First-principles data

H-covered AlN(000-1), reaction SiH4(g) + H* → SiH3* + H2(g) (exchange with a surface group; the molecule's H atom bonds to the surface group's H atom, and the rest of the molecule stays on the surface) at a surface N atom, H on three top atoms in four, 1.00 nm² cell by transition-state theory on HSE06-D3(BJ)//r²SCAN+rVV10 (remark: not checked against measurements) → log10 r (r in s⁻¹ per free site), from the gas phase at 1 Torr and 1100 °C 1.9, log10 r (r in s⁻¹ per free site), from the gas phase at 1 Torr and 1350 °C 2.1, log10 r (r in s⁻¹ per free site), from the gas phase at 1 Torr and 1600 °C 2.3, log10(k/s⁻¹) from the adsorbed state at 1100 °C 9.1, log10(k/s⁻¹) from the adsorbed state at 1350 °C 9.4
amorphous HfO2 with 6.7 OH per nm², reaction [C4H9S]* + MoCl5 → Cl* + [C4H9S]MoCl4 at a full inhibitor layer of butanethiol (bound by BuSH + OH* → C4H9S* + H2O; 3.3 per nm²), 1.19 nm² cell by HSE06-D3(BJ)//r²SCAN+rVV10 (remark: not checked against measurements; in the adsorbed product the ligand only bridges to the surface; one patch of a glass that a learned potential made) → ΔE<sub>r</sub> for forming the adsorbed products from the non-interacting reactants -1.85 eV
reactant complex of the gas-phase reaction Si(CH3)3(N(CH3)2) + Si(NH2)(OSiH3)3 → Si(CH3)3(NH2) + Si(OSiH3)3(N(CH3)2), singlet; second reactant: a molecular model of an amino group on oxide; surface modeled: silicon oxynitride by PW6B95-D3(BJ)//ωB97X-D3(BJ) (remark: not checked against measurements) → enthalpy relative to the separated reactants at 298 K -29.7 kJ mol⁻¹
clean Mo(110) surface, reaction Mo(C6H6)2 → C12H11Mo* + H* (by C-H scission) at a full inhibitor layer of (dimethylamino)trimethylsilane (bound by SiMe3(NMe2) → SiC5H14N* + ½ H2; 2.0 per nm²), cell footprint 1.54 nm² by optB88-vdW//r²SCAN+rVV10 (remark: not checked against measurements; an unconfirmed saddle; the inhibitors move aside, over an unknown barrier) → activation energy from the adsorbed state 1.30 eV
dissociative (e,2e) ionization of gas-phase Y(NH<sub>2</sub>) to NH<sub>2</sub>⁺ and neutral Y by CCSD(T)//ωB97X-D3(BJ) (remark: not checked against measurements; an atom's spin-orbit lowering may be too small) → minimum energy thermochemically required for the reaction at 0 K 15.48 eV
electron-impact ion-pair formation from gas-phase LuI<sub>2</sub> giving LuI⁺ and I⁻ by B2GP-PLYP-D3(BJ)//ωB97X-D3(BJ) (remark: not checked against measurements) → minimum energy thermochemically required for the reaction at 0 K 6.98 eV
bare Ru(0001), reaction Ru(tmm)(CO)3 → Ru(tmm)(CO)2* + CO* (Ru(tmm)(CO)3 = tricarbonyl(trimethylenemethane)ruthenium) at a full inhibitor layer of C6H6 (bound by C6H6 → C6H6*; 2.5 per nm²), 1.57 nm² cell by rev-vdW-DF2//r²SCAN+rVV10 (remark: not checked against measurements; includes a rearrangement of the surface; the inhibitors move aside, over an unknown barrier) → ΔE<sub>r</sub> for forming the adsorbed products from the non-interacting reactants -2.24 eV
gaseous Zn(tBu)2⁻, doublet, anion of: bis(tert-butyl)zinc by ωB97X-D3(BJ) (remark: the ion is at best metastable) → Zn partial atomic charge (Hirshfeld) 0.07 e, Hirshfeld charge on each tert-butyl ligand -0.54 e, unpaired spin population on zinc from Hirshfeld analysis 0.62, Hirshfeld spin population on each tert-butyl ligand 0.19
reaction CHC* → C2* + H* on Si-terminated ZrSi2(021) (axes c < a < b) by optB88-vdW//rev-vdW-DF2 (remark: the same calculation in rev-vdW-DF2 missed its lab check) → activation energy from the adsorbed reactant 1.27 eV
amorphous In-Ga-Zn oxide (In:Ga:Zn = 2:1:1), metal with a share of the trapped electrons at interstitial H (charge -1; with two electrons trapped on metals) by r²SCAN ΔSCF (remark: not checked against measurements; a learned potential made the glass; without the cell's charged background, about 0.2 eV higher per unit of positive charge; most sites may ionize in a larger cell; some sites aren't minima in HSE06; most sites include a lasting rearrangement of the glass; most sites are probably less stable than at charge +1) → In 3d XPS binding-energy shift from the element's average in the defect-free film (mean over 36 In-occupied sites) -0.35 eV, lowest shift in In 3d core-electron binding energy (ΔCEBE) among 36 indium sites, measured from the indium mean in the defect-free film -0.96 eV, In 3d BE shift vs. the defect-free film's In mean (highest of 36 sites occupied by In) 0.18 eV, mean In 3d core-level binding-energy shift over the 9 sites bonded to 3 O (relative to the In mean in the defect-free film) -0.30 eV, mean In 3d core-level binding-energy shift over the 20 sites bonded to 4 O (relative to the In mean in the defect-free film) -0.34 eV, mean In 3d core-level binding-energy shift over the 7 sites bonded to 5 O (relative to the In mean in the defect-free film) -0.46 eV
amorphous SiO2 with 4.1 OH per nm², band of the bend of OH bonded to Si (the highest in wavenumber of 3 such; one mode per cell) at the reacting site after the step O-H* + SiH3(NiPr2) → O-SiH3* + HNiPr2, 1.5 nm² cell by DFT-PBEsol (remark: such values missed their lab check in r2SCAN+rVV10; one small patch, and a learned potential made the glass; the product may have lower forms) → ω<sub>harm</sub> 1183 cm^-1
NO adsorbed on the (0001) face of β-Si<sub>3</sub>N<sub>4</sub> carrying 6.0 × 10¹⁴ cm⁻² NH<sub>2</sub> and 6.0 × 10¹⁴ cm⁻² NH, molecularly adsorbed at 0.67 per nm² by HSE06-D3//r²SCAN+rVV10 (remark: not checked against measurements) → E<sub>slab</sub>+ads − E<sub>slab</sub> − E<sub>ads</sub>,free -0.12 eV
isolated Nb atom on a suspended pristine InSe monolayer by rev-vdW-DF2 on r²SCAN+rVV10 geometries (remark: not checked against measurements; the highest hop lies on one face, not in the crossing; a lower state that displaces an atom of the sheet isn't counted) → E<sub>b</sub> for penetration through the sheet, from the most stable site 0.66 eV
Si–N bond cleavage in Si(NH<sub>2</sub>)<sub>2</sub>(OH)-NHSiH<sub>3</sub> (a silicon nitride cluster model) by OH⁻ with N(CH<sub>3</sub>)<sub>4</sub>⁺ in aqueous solution, explicit solvation by 3 extra waters, 1 molar etchant in preassociated form, associative channel by ωB97M-V/SMD//B3LYP-D4 (remark: this method missed its lab check) → ΔG of the reactant complex vs. separated reactants (25 °C) -4.3 kJ mol⁻¹, Gibbs energy of activation Δ‡G for TS1 measured from the isolated reactants (formation of the Si-O bond, 25 °C) 53.4 kJ mol⁻¹, ΔG for forming the first intermediate, an adduct, from the separate reactants at 25 °C 23.6 kJ mol⁻¹, Gibbs free energy change from the isolated reactants to the second transition state (hydrogen transfer) at 25 °C 54.3 kJ mol⁻¹, G(INT2, adduct) − G(separated reactants) at 25 °C 44.6 kJ mol⁻¹, ΔG‡ for Si-N bond cleavage via TS3 measured from the separated reactants at 25 °C 44.7 kJ mol⁻¹
bare RuAl(110), C atom (bonded to 3 H and N; one of 4 alike) of intact adsorbed SiH2(NMe2)2, coverage 1.00 per nm² by r²SCAN ΔSCF on r²SCAN+rVV10 geometries (remark: its lab check passed, but had no case like this; at best metastable, as a reacted form is lower) → C 1s BE (vs. E<sub>F</sub>, one-point calibration to experiment) 285.12 eV
Zr(NMe2)4 adsorbed on Ge(100)-(2×1), with one Cl on each dimer atom, molecularly adsorbed at 0.78 per nm² by RPBE-D3//r²SCAN+rVV10 (remark: not checked against measurements; the gap nearly closes, so it's sensitive to the cell and method; at best metastable, as a reacted form is lower in r2SCAN+rVV10) → E<sub>slab</sub>+ads − E<sub>slab</sub> − E<sub>ads</sub>,free -0.63 eV
ionizing electron–HfCl(NH<sub>2</sub>) collision in the gas phase that yields the HfCl cation, a neutral NH<sub>2</sub> fragment and 2 free electrons by PBE0-D3(BJ)//ωB97X-D3(BJ) (remark: not checked against measurements; the spin-orbit correction may lower a closed shell slightly too much) → minimum energy thermochemically required for the reaction at 0 K 11.44 eV
O<sub>2</sub> adsorbed on the bare (110) facet of W, coverage 0.88 per nm², reacted: split into 2 × O (on W), 1 O-O bond opened by r²SCAN+rVV10 (remark: this method missed its lab check; other products may be lower) → reaction energy for chemisorption from the gas, with reaction at the surface (negative = exothermic) -8.95 eV
decomposition of chemisorbed or physisorbed CH<sub>3</sub>N(CH<sub>2</sub>)CH<sub>2</sub>CN(CH)CH<sub>3</sub> to surface-bound CH<sub>3</sub>N(CH)CH<sub>2</sub>CN(CH)CH<sub>3</sub> and H on Al/Co-terminated CoAl(110) by rev-vdW-DF2 (remark: this method missed its lab check) → activation energy from the adsorbed reactant 0.49 eV
gaseous Sb(NMe2)3⁺, doublet, cation of: tris(dimethylamido)antimony by ωB97X-D3(BJ) → zero point energy (ZPE) 6.701 eV
CaF<sub>2</sub> (#225), fluorine–calcium divacancy (Va<sub>F</sub>–Va<sub>Ca</sub>), lowest-energy structure taken separately for each charge by DFT-r2SCAN (remark: the supercell may bias an open shell's anisotropy; not checked against measurements) → min. slope of formation energy vs. (001) biaxial tensile strain across orientational variants of the defect, charge 0 -88 meV/%, maximum dE_f/dε over defect orientations for biaxial tensile strain in the (001) plane, charge state 0 -3 meV/%, strain derivative of the defect formation energy for uniaxial stress along [110] (tensile strain positive), charge state 0, minimum over defect orientations -38 meV/%, strain sensitivity of the defect formation energy under [110] uniaxial tensile stress, signed maximum over orientations (q = 0) 10 meV/%
dissociative ionization of gas-phase SiF<sub>2</sub>BrI by electron impact to give SiFBrI⁺ + F + 2e⁻ by PBE0-D3(BJ)//ωB97X-D3(BJ) (remark: not checked against measurements) → minimum energy thermochemically required for the reaction at 0 K 14.07 eV
TiN (B1) Σ17[001](530) STGB by RPBE (remark: not checked against measurements) → grain boundary energy per unit area 1.817 J/m2
O vacancy near the amorphous Al<sub>2</sub>O<sub>3</sub>/amorphous InGaZnO<sub>4</sub> interface, distance to interface 1 = 1.5 Å, in a-InGaZnO<sub>4</sub>, nearest neighbors 1 × Ga, 2 × In by DFT-HSE06 (remark: one site in one model; shallow levels aren't counted; a nearby site is lower; a lower state of another sort isn't counted; a lower structure may be missing) → most stable charge state over the full E<sub>F</sub> range of the a-InGaZnO<sub>4</sub> bandgap 2 e